DFT results

We ran HSE06 hybrid DFT on Si-site As in cubic BaSi$_{2}$ (on 1 of 16 sublattice sites) (remark: doubtful: it includes the strain energy of another functional's geometry) and found that its substitution energy is -0.31 eV. When I-site Te in Cd$_{2}$P$_{3}$I in C2/c (on 1 of 6 sublattice sites) is calculated with DFT-LDA (remark: doubtful: it includes the strain energy of another functional's geometry), the substitution energy is 1.60 eV. We ran DFT (PBEsol) on Ru substituting for Fe (next to 4 B, 5 Co, 3 Fe and 3 Ni) in Fe3Co4NiB4 in Cm (1 in 9) and found that its substitution energy is 0.71 eV. When Sb substituting for Se (site 4 of 4) in BeZn3Se4 in R3m (1 in 16) is calculated with rMS-RPBEl (remark: doubtful: it includes the strain energy of another functional's geometry), the substitution energy is 2.54 eV. When N substituting for O (site 1 of 2) in K2Zn3O4 in C2/c (1 in 16) is calculated with r2SCAN+D3(BJ)-ATM (remark: doubtful: it includes the strain energy of another functional's geometry), the substitution energy is 4.60 eV. We ran r2SCAN+rVV10 on Lu substituting for Ti (14-fold site) in Ti2Ni in Fd-3m (1 in 16) and found that its substitution energy is 0.47 eV. We ran DFT (PBEsol) on S-site N (site 4 of 5) in ordered W$_{0.75}$Mo$_{0.25}$S$_{1.25}$Te$_{0.75}$ in Pm (on 1 of 10 sublattice sites) (remark: doubtful: it includes the strain energy of another functional's geometry) and found that its substitution energy is 0.85 eV. When W-site vanadium in WSi$_{4}$C$_{5}$ in R3m (on 1 of 4 sublattice sites) is calculated with PET-MAD-S 1.6 (machine-learned potential), the substitution energy is -1.05 eV. We ran PBEsol+D3(BJ) on Ca-site Bi in SnCa$_{2}$O$_{4}$ in Pbam (on 1 of 8 sublattice sites) (remark: doubtful: it includes the strain energy of another functional's geometry) and found that its substitution energy is 6.02 eV. When Cd-site In in CdF$_{2}$ in P4$_{2}$/mnm (on 1 of 8 sublattice sites) is calculated with MACE-MPA-0+D3(BJ) (machine-learned potential), the substitution energy is -0.88 eV. When O-site As (6-fold site) in Nb$_{2}$SrBa$_{3}$O$_{9}$ in P$\bar{3}$m1 (on 1 of 18 sublattice sites) is calculated with LAK (remark: doubtful: it includes the strain energy of another functional's geometry), the substitution energy is 6.65 eV. We ran WC on Zn-site Ni in B3 ZnO (on 1 of 27 sublattice sites) (remark: doubtful: it includes the strain energy of another functional's geometry) and found that its substitution energy is 2.43 eV. We ran DFT (PBEsol) on Pd-site Pt (site 2 of 4) in Pd$_{9}$Y$_{2}$Te in P4/mmm (on 1 of 36 sublattice sites) and found that its substitution energy is -0.20 eV. We ran DFT (PBEsol) on Na substituting for Mn in D019 Mn3Ga in P63/mmc (1 in 18) (remark: not the ground state; doubtful) and found that its substitution energy is 2.17 eV. When Hf-site Zr (site 1 of 2) in ordered HfTa$_{0.5}$Nb$_{1.5}$N$_{3}$ in P3m1 (on 1 of 8 sublattice sites) is calculated with BEEF-vdW (remark: doubtful: it includes the strain energy of another functional's geometry), the substitution energy is 0.04 eV. When Ga-site Ge (site 1 of 4) in ordered In$_{0.375}$Ga$_{0.625}$P in Fmm2 (on 1 of 10 sublattice sites) is calculated with SevenNet-0 (machine-learned potential), the substitution energy is 0.74 eV. When N-site B (5-fold site) in Ta$_{4}$N$_{5}$ in I4/m (on 1 of 20 sublattice sites) is calculated with MACE-MPA-0 (machine-learned potential), the substitution energy is 1.08 eV. When N substituting for O (site 1 of 3) in γ-Ti3O5 in C2/c (1 in 20) is calculated with r2SCAN meta-GGA, the substitution energy is 2.31 eV. When Os-site Ru in OsSi in Pm$\bar{3}$m (on 1 of 16 sublattice sites) is calculated with WC (remark: doubtful: it includes the strain energy of another functional's geometry), the substitution energy is -0.60 eV. When Nb substituting for S (site 1 of 2) in Bi2S3O12 in C2/c (1 in 6) is calculated with r2SCAN+D3(BJ)-ATM (remark: doubtful: the cell isn't fully relaxed), the substitution energy is -1.34 eV. We ran MS0 on Ga-site Sn (4-fold site) in Ga$_{3}$AgAu$_{4}$La$_{2}$ in C222 (on 1 of 9 sublattice sites) (remark: doubtful: it includes the strain energy of another functional's geometry) and found that its substitution energy is -0.31 eV. We ran HSE06 hybrid DFT on Cu-site Au (site 5 of 5) in Cu$_{11}$NiPt$_{4}$ in Fmmm (on 1 of 22 sublattice sites) and found that its substitution energy is 0.23 eV. We ran TM on C-site Cl (site 2 of 2) in Ti$_{5}$C$_{4}$N in R$\bar{3}$m (on 1 of 16 sublattice sites) (remark: doubtful: it includes the strain energy of another functional's geometry) and found that its substitution energy is 1.13 eV. When Sb substituting for Sn in Ba2ZnSn in P21/m (1 in 8) is calculated with MACE-MPA-0 (machine-learned potential) (remark: doubtful: it relaxed to a cell whose proportions differ from the given one's by over 8%), the substitution energy is -0.89 eV.